Computed values

According to SevenNet-0 (machine-learned potential), Co9B2Ge4 in I-42m (+3% uniaxial strain along [001]) has a volume of 11.0 Å³/atom.